Task: estimate the transition-state theory on rev-vdW-DF2//r2SCAN+rVV10 result for the reaction C3H7Cl2OSi* + H2O → C3H8Cl2OSi + OH* at a full inhibitor layer of trichloro(propyl)silane (bound by Si(nPr)Cl3 + H* → SiC3H7Cl2* + HCl; 2.5 per nm²) on amorphous HfO2 with 6.7 OH per 100 Å² of surface (surface cell area 1.19 nm², p = 10 Pa) (remark: r2SCAN+rVV10 missed its lab check on layers' densities and losses; one patch of a glass that a learned potential made).
Answer: Arrhenius activation energy of the reaction from the adsorbed state at 250 °C 0.83 eV, log10[k(250 °C)/s⁻¹] for the adsorbed precursor state reacting 3.7, log10(k_rev/s⁻¹) at 250 °C 10.7, Arrhenius activation energy for desorption of the gaseous product at 250 °C 0.63 eV, log10 k in s⁻¹ for the product desorption step at 250 °C 12.6 and base-10 logarithm of the reactive sticking coefficient, 250 °C -7.2

Q: What does HSE06-D3(BJ)//r2SCAN+rVV10 with a ωB97M-V cluster correction give for the etch step (*Ge)3GeH + HBr(g) → (*Ge)3GeBr + H2(g) (HBr replacing H) on H/Ge(111) at a coverage of one H on every top-layer Ge atom (simulation cell of 1.25 nm²) (remark: not checked against measurements)?
A: The adsorption energy E_ads before reaction (negative = exothermic) is -0.14 eV, the ΔE_rxn with reactants and products at infinite separation is -0.91 eV, the final-state energy relative to the separated reactants (products still adsorbed) is -0.95 eV and the desorption energy of the gas-phase product is 0.05 eV.

Q: What does r2SCAN give for a suspended 0.48 nm diameter [111]-oriented nanowire of copper (Cu) (space group Fm-3m, no. 225) (10-atom repeat unit) (remark: not checked against measurements; partly reconstructed from the ideal cut)?
A: The excess energy with respect to bulk at 0 K is 1.134 eV per atom and the (E − E_bulk)/A at 0 K (A the nominal surface area) is 1.93 J m⁻².

Task: estimate the r2SCAN+rVV10 result for butanal adsorbed on clean Mo(110) surface (A = 1.12 nm² per cell).
Answer: shortest distance from the molecule's O to the surface's Mo 2.08 Å, shortest distance from the molecule's C to the surface's Mo 2.26 Å, percentage elongation of the most stretched C-O bond of the adsorbate 18 % and adsorbate net charge from Bader analysis -1.02 e

Q: What does r2SCAN+rVV10 give for o-Hf0.5Zr0.5O2 (Pca2₁, polar) (+3% biaxially strained (111) film, disorder represented by a single Hf16Zr16O64 SQS, concerted polarization flip, polar and spacer layers exchanging roles) (remark: this method missed its lab check; another path to the same state is lower; real films switch at far lower fields)?
A: The homogeneous-switching coercive field from the path's steepest slope, forward is 12.0 MV/cm and the homogeneous-switching coercive field from the path's steepest slope, backward is 11.9 MV/cm.

Q: What does PBEsol on r2SCAN geometries give for slip by [100] on (010) in NiSi (space group Pnma) (between atomic planes 1.67 Å apart, axes b < a < c) (remark: not checked against measurements)?
A: The unstable stacking fault energy γ_usf with relaxation only normal to the slip plane is 1836 mJ/m².

Q: What does a collision-limit estimate on CCSD(T)//PBE0-D3(BJ) give for the gas-phase reaction Si(NHMe)4 → Si(NHMe)3 + NHMe (remark: not checked against measurements)?
A: The upper bound on log10(k∞/s⁻¹) at 200 °C is -28.4, the upper bound on log10(k∞/s⁻¹) at 300 °C is -19.9 and the upper bound on log10(k∞/s⁻¹) at 400 °C is -13.9.

Q: What does r2SCAN give for polar orthorhombic (Pca21) HfO2 with Si on 6.25% of the cation sites and uncompensated vacancies on 3.12% of the O sites (stress-free, one quasi-random Hf30Si2O62 cell, single domain, axis 1 the long one and 3 along the polarization as counted from fluorite) (remark: not checked against measurements)?
A: The piezoelectric coefficient d33 is -3.1 pm/V, the piezoelectric coefficient d31 is -3.4 pm/V, the piezoelectric coefficient d32 is -0.1 pm/V, the piezoelectric coefficient d15 is -4.1 pm/V, the piezoelectric coefficient d24 is 10.6 pm/V and the substrate-clamped piezoelectric response d33,f along c is -4.02 pm/V.